First-principles data

At the r²SCAN with a full core hole level, an O atom (neighbours Ga at 1.86 Å (which has 4 O), Ga at 1.88 Å (4 O), In at 2.07 Å (5 O)) in a-In–Ga–Zn–O with cation ratio In:Ga:Zn = 3:2:1 (pristine, quenched model 2, 1 eV broadening, energies calibrated against the measured ZnO peak) (remark: not checked against measurements; a learned potential made the glass) shows a cross section at the 1st of 3 maxima in the O K-edge NEXAFS spectrum of 1.14 Mb, a peak absorption cross section at the oxygen K edge (2nd peak out of 3) of 0.88 Mb and an O K-edge XANES peak cross-section (peak 3 of 3) of 0.86 Mb.
According to LAK with a full core hole on r²SCAN geometries, an O atom (neighbours Ga at 1.89 Å (which has 6 O), In at 2.23 Å (6 O), In at 2.26 Å (6 O), In at 2.28 Å (4 O); 3.51 Å from the defect) at an O vacancy (charge 0; the missing O was bonded to 2 In and 2 Ga; nearest metals In at 1.7 Å, Ga at 1.7 Å, In at 2.1 Å, Ga at 2.9 Å and Ga at 3.6 Å) in a-In-Ga-O (cation ratio In:Ga = 2:1) (smeared by 1 eV, energy axis anchored to the peak position measured for ZnO) (remark: not checked against measurements; a learned potential made the glass; includes a lasting rearrangement of the glass) has a cross section at the 1st of 3 maxima in the O K-edge NEXAFS spectrum of 1.26 Mb, a peak absorption cross section at the oxygen K edge (2nd peak out of 3) of 0.67 Mb and an O K-edge XANES peak cross-section (peak 3 of 3) of 0.80 Mb.
According to r²SCAN with a full core hole, an O atom (neighbours Zn at 1.91 Å (which has 4 O), Zn at 1.91 Å (4 O), In at 2.07 Å (6 O)) in a-In–Ga–Zn–O with cation ratio In:Ga:Zn = 2:1:2 (pristine, quenched model 7, 1 eV broadening, energies calibrated against the measured ZnO peak) (remark: not checked against measurements; a learned potential made the glass) has a cross section at the 1st of 2 maxima in the O K-edge NEXAFS spectrum of 0.98 Mb and a peak absorption cross section at the oxygen K edge (2nd peak out of 2) of 0.36 Mb.
According to r²SCAN with a full core hole, an O atom (neighbours Ga at 1.80 Å (which has 4 O), Ga at 1.83 Å (4 O), Zn at 2.03 Å (5 O)) in a-Ga-Zn-O (cation ratio Ga:Zn = 5:1) (pristine, quenched model 7, 1 eV broadening, energies calibrated against the measured ZnO peak) (remark: not checked against measurements; a learned potential made the glass) has a cross section at the 1st of 2 maxima in the O K-edge NEXAFS spectrum of 0.91 Mb and a peak absorption cross section at the oxygen K edge (2nd peak out of 2) of 1.03 Mb.
According to r²SCAN with half a core hole, an O atom (neighbours Ga at 1.80 Å (which has 4 O), Zn at 1.88 Å (4 O), Ga at 2.02 Å (5 O)) in a-Ga-Zn-O (cation ratio Ga:Zn = 2:1) (pristine, quenched model 1, 1 eV broadening, energies calibrated against the measured ZnO peak) (remark: not checked against measurements; a learned potential made the glass) has a cross section at the 1st of 3 maxima in the O K-edge NEXAFS spectrum of 1.16 Mb, a peak absorption cross section at the oxygen K edge (2nd peak out of 3) of 0.79 Mb and an O K-edge XANES peak cross-section (peak 3 of 3) of 0.63 Mb.
At the r²SCAN with a full core hole level, an O atom (neighbours Ga at 1.84 Å (which has 4 O), In at 2.07 Å (5 O), In at 2.24 Å (6 O)) in a-In-Ga-O (cation ratio In:Ga = 1:1) (pristine, quenched model 6, 1 eV broadening, energies calibrated against the measured ZnO peak) (remark: not checked against measurements; a learned potential made the glass) shows a cross section at the 1st of 4 maxima in the O K-edge NEXAFS spectrum of 1.05 Mb, a peak absorption cross section at the oxygen K edge (2nd peak out of 4) of 1.02 Mb, an O K-edge XANES peak cross-section (peak 3 of 4) of 0.86 Mb and an absolute height of the 4th of 4 oxygen K-edge XAS peaks of 0.40 Mb.
At the LAK with a full core hole on r²SCAN geometries level, an O atom (neighbours Ga at 1.82 Å (which has 4 O), Ga at 1.91 Å (4 O), Ga at 1.92 Å (4 O); 1.84 Å from the defect) at an O vacancy (charge +2; the missing O was bonded to 1 In and 2 Ga; nearest metals Ga at 1.9 Å, Ga at 2.2 Å, In at 2.7 Å, Ga at 3.2 Å and Zn at 3.5 Å) in amorphous InGaZnO4 of low density (5.24 g/cm³) (1 eV broadening, energy scale calibrated to ZnO's measured peak) (remark: not checked against measurements; a learned potential made the glass) shows a cross section at the 1st of 4 maxima in the O K-edge NEXAFS spectrum of 0.86 Mb, a peak absorption cross section at the oxygen K edge (2nd peak out of 4) of 0.77 Mb, an O K-edge XANES peak cross-section (peak 3 of 4) of 0.84 Mb and an absolute height of the 4th of 4 oxygen K-edge XAS peaks of 0.62 Mb.
According to LAK with a full core hole on r²SCAN geometries, an O atom (neighbours Zn at 2.00 Å (which has 5 O), Zn at 2.02 Å (5 O), In at 2.14 Å (6 O), In at 2.21 Å (6 O)) in a-In–Ga–Zn–O with cation ratio In:Ga:Zn = 2:3:1 (pristine, quenched model 5, 1 eV broadening, energies calibrated against the measured ZnO peak) (remark: not checked against measurements; a learned potential made the glass) has a cross section at the 1st of 3 maxima in the O K-edge NEXAFS spectrum of 0.70 Mb, a peak absorption cross section at the oxygen K edge (2nd peak out of 3) of 0.87 Mb and an O K-edge XANES peak cross-section (peak 3 of 3) of 0.58 Mb.